{"compound": "LiRaAgAs2", "space_group": "I-4m2", "system": "Sb substituting for As, 1 in 10", "method": "PBEsol", "density of electronic states g(E) within roughly 0.4 eV on either side of the Fermi level [states/eV per atom]": 0.255}
{"compound": "intermetallic Ru6NiAl7", "space_group": "R-3", "system": "Hg_Al center (next to 2 Ni and 6 Ru), 1 out of 14", "method": "PBEsol", "density of electronic states g(E) within roughly 0.4 eV on either side of the Fermi level [states/eV per atom]": 0.689}
{"compound": "intermetallic Ca2PtPdSn4", "space_group": "Amm2", "method": "optB86b-vdW", "density of electronic states g(E) within roughly 0.4 eV on either side of the Fermi level [states/eV per atom]": 0.356}
{"compound": "Pt7Ge", "space_group": "Fm-3m", "system": "neutral Ge-on-Pt antisite (next to 12 Pt), 32-atom cell", "method": "WC", "density of electronic states g(E) within roughly 0.4 eV on either side of the Fermi level [states/eV per atom]": 0.878}
{"compound": "intermetallic Mg4Pt2Ag", "space_group": "R-3m", "system": "Ni_Ag center, 1 out of 4", "method": "TM", "density of electronic states g(E) within roughly 0.4 eV on either side of the Fermi level [states/eV per atom]": 0.364}
{"compound": "Pt3Ag", "space_group": "P-6m2", "system": "Cu substituting for Ag, 1 in 9", "method": "r2SCAN", "density of electronic states g(E) within roughly 0.4 eV on either side of the Fermi level [states/eV per atom]": 1.029}
{"compound": "AsLa6P2Te3", "space_group": "P-1", "system": "neutral V_Te center (site 1 of 2), cell size N_atoms = 36", "method": "AM05", "density of electronic states g(E) within roughly 0.4 eV on either side of the Fermi level [states/eV per atom]": 0.496}
{"compound": "Au", "space_group": "C2/m", "method": "r2SCAN", "density of electronic states g(E) within roughly 0.4 eV on either side of the Fermi level [states/eV per atom]": 0.276}